Q: What does r2SCAN give for MoWV4 [F-43m]?
A: The ε2 at 3 eV excluding the intraband (Drude) term is 20 and the ε2 at 5 eV excluding the intraband (Drude) term is 15.

Task: estimate the r2SCAN result for Rh4NiCa2B4 [Fmmm].
Answer: ε2 at 3 eV excluding the intraband (Drude) term 11 and ε2 at 5 eV excluding the intraband (Drude) term 7.7

Task: estimate the r2SCAN result for Sn5La4Si2 [P2/m].
Answer: ε2 at 0.5 eV excluding the intraband (Drude) term 87, ε2 at 0.75 eV excluding the intraband (Drude) term 53, ε2 at 1 eV excluding the intraband (Drude) term 40, ε2 at 1.25 eV excluding the intraband (Drude) term 30, ε2 at 1.5 eV excluding the intraband (Drude) term 24 and ε2 at 2 eV excluding the intraband (Drude) term 18

Task: estimate the r2SCAN result for Al2PtNi [P4/mmm].
Answer: ε2 at 0.5 eV excluding the intraband (Drude) term 46, ε2 at 0.75 eV excluding the intraband (Drude) term 12, ε2 at 1 eV excluding the intraband (Drude) term 5.1, ε2 at 1.25 eV excluding the intraband (Drude) term 4.1, ε2 at 1.5 eV excluding the intraband (Drude) term 4.6 and ε2 at 2 eV excluding the intraband (Drude) term 18